Computed values

With PET-OMat-S (machine-learned potential), we obtain for Co3PtNi2 [P2/m] (+2.25% uniaxial strain along [010], other dimensions held) an energy relative to the unstrained cell of 6.412 meV/atom and a uniaxial stress, positive in tension of 7.457 GPa.